First-principles data

Task: estimate the r2SCANh result for LaSc(BH4)6 [Fm-3].
Answer: energy required to liberate one H2 molecule 0.23 eV per molecule and first-step weight loss due to H2 release 2.49 %

Task: estimate the r2SCAN meta-GGA result for C3 Hf2 Mo2 [C2/m].
Answer: magnetic moment 0.00 μ_B/atom

Q: What does r2SCAN meta-GGA give for a Cd2 La1(0001) slab [P6/mmm]?
A: The surface energy σ is 0.87 J/m2.

Q: What does r2SCAN meta-GGA give for Ga1 La1 O3 [P21/m]?
A: The calculated density is 6.09 g/cm3 and the cohesive energy is 5.72 eV atom⁻¹.
Experiment gives Ga1 La1 O3 (perovskite, Pnma) a density of 7.208 g/cm³ (from unit-cell volume).

Task: estimate the r2SCAN meta-GGA result for H6 Hf1 Li1 Mn1 [F-43m].
Answer: B_0 116 GPa

Q: What does r2SCAN meta-GGA give for HfAl4GeSb [P21/c]?
A: The formation enthalpy is -0.25 eV atom⁻¹.

Task: estimate the r2SCAN+DMFT at 600 K with a fixed double counting result for Fe2 Mo3 [P4/m] (double counting: fixed, bands: r2scan, kelvin: 600).
Answer: magnetic-ion character at the poorer band edge in DMFT, set to 0 if gapless or if a wide band determines the gap 0.00 %

Task: estimate the HSE06+D3 result for Ge2 H4 Mg3 O9 [P31m].
Answer: theoretical E_g^dir 4.89 eV, calculated density 3.29 g/cm3 and decomposition energy ΔE_d (compound minus competing phases) 12 meV per atom